DFT results

Within r2SCAN+rVV10//rev-vdW-DF2, the reaction CCHCHCC* → CHCC* + CHC* on Si-terminated Mo5Si3(110) (remark: the same calculation in rev-vdW-DF2 missed its lab check) is found to have a transition-state energy relative to the adsorbed reactant of 1.95 eV.

the reaction cyclo[CH(Si)CHCHCHCH]* → (Cp)* + Si* on Mo/Si-terminated tetragonal MoSi2(110) was studied in r2SCAN+rVV10//rev-vdW-DF2 (remark: the same calculation in rev-vdW-DF2 missed its lab check), where its transition-state energy relative to the adsorbed reactant equals 0.47 eV.

the bond-breaking step CH3CH2OH* → CH3CHOH* + hydrogen adatom on ruthenium (0001) with a preadsorbed CH2CHCHCH2 density of 2.0 nm⁻² (periodic surface cell of 1.02 square nanometres) was studied in RPBE//rev-vdW-DF2 (remark: the reactant is unbound in this method, so this means little), where its transition-state energy relative to the adsorbed reactant equals 0.96 eV.

*AlHI → *AlH + *I on Ni2Al3(10-11) (Al-terminated) was studied in optB88-vdW//rev-vdW-DF2 (remark: the same calculation in rev-vdW-DF2 missed its lab check; the saddle has no imaginary mode on a rigid slab), where its transition-state energy relative to the adsorbed reactant equals 0.19 eV.

Within optB88-vdW//rev-vdW-DF2, the bond-breaking step CH3OH* → CH2OH* + hydrogen adatom on iridium (211) with a preadsorbed CO density of 9.1 nm⁻² (periodic surface cell of 1.09 square nanometres) (remark: the same calculation in rev-vdW-DF2 missed its lab check on clean surfaces' barriers) is found to have a transition-state energy relative to the adsorbed reactant of 1.06 eV, an Ea,app (from the gas-phase reactant) of 0.38 eV and a ΔETS relative to the clean surface (gas-phase reference for both) of 0.75 eV.

Within optB88-vdW//rev-vdW-DF2, the reaction CH3* → CH2* + H* on Ni-terminated δ-Ni2Si(100) (axes b < a < c) precovered with 7.6 CH3 per nm² (1.05 nm² cell) (remark: the same calculation in rev-vdW-DF2 missed its lab check on clean surfaces' barriers; the layer rearranges into a higher form than its reference, and a lower one may exist; the search may have missed a lower arrangement of the layer) is found to have a transition-state energy relative to the adsorbed reactant of 0.66 eV, an activation barrier for the back reaction starting from separately adsorbed products of 0.27 eV and a ΔETS relative to the clean surface (gas-phase reference for both) of 1.11 eV.

the reaction N2H4* → 2 NH2* on Rh(111) precovered with 1.3 (Cp) per nm² (1.57 nm² cell) was studied in optB88-vdW//rev-vdW-DF2 (remark: the same calculation in rev-vdW-DF2 missed its lab check on clean surfaces' barriers), where its transition-state energy relative to the adsorbed reactant equals 0.27 eV and its activation barrier for the back reaction starting from separately adsorbed products equals 1.70 eV.

Within rev-vdW-DF2, the reaction H2O* → OH* + H* on Mo(321) precovered with 7.2 Br per nm² (1.11 nm² cell) (remark: this method missed its lab check on clean surfaces' barriers) is found to have a transition-state energy relative to the adsorbed reactant of 0.53 eV, an activation barrier for the back reaction starting from separately adsorbed products of 1.77 eV and a ΔETS relative to the clean surface (gas-phase reference for both) of 0.33 eV.